First-principles data

SiC (space group P63mc), single Shockley stacking fault (3,1) on (0001), 4H polytype, Zhdanov numbers counted towards the Si face, under 3% tensile strain along the plane's normal, counting the work against that constant stress
functional: LDA on r2SCAN geometries
step in an electron's potential energy across the fault (going towards the cation face): -0.002 eV